substitutional fluorine impurity (F_O) in low-density (5.53 g cm⁻³) amorphous InGaZnO4, O site, defect-free cell: d(O–Zn) = 2.07, 2.17 Å, d(O–In) = 2.09, 2.15 Å; DFT-r2SCAN (remark: a learned potential made the glass; not checked against measurements; one site in one model); V_O filling energy per ½F2 (charge 0 vacant, +1 occupied, ε_F at the CBM, negative if energy is released): -4.56 eV; V_O filling energy per ½F2 (charge +2 vacant, +1 occupied, ε_F at the CBM, negative if energy is released): -4.28 eV